{"compound": "alpha-MnMoO4", "space_group": "C2/m", "method": "r²SCAN+U", "formation energy per atom [eV/atom]": -2.0, "experimental value": "formation enthalpy = -284.8 kcal/mol (298 K, solution calorimetry)"}
{"compound": "MgB2C2", "space_group": "P-3m1", "method": "r²SCANh", "formation energy per atom [eV/atom]": 0.0}
{"compound": "trigonal CaPt(CN)2", "space_group": "P-3m1", "method": "DFT (r2SCAN)", "formation energy per atom [eV/atom]": -0.2}
{"compound": "orthorhombic Ca3CdPb2", "space_group": "Cmmm", "system": "nonmagnetic calculation", "method": "DFT (r2SCAN)", "formation energy per atom [eV/atom]": -0.6}